| formula | system | functional | substitution energy [eV] |
|---|---|---|---|
| famatinite-type Cu3AsSe4 | substitutional phosphorus on the copper site (site 2 of 2), 1 out of 12 | vdW-DF3-opt2 | 1.61 |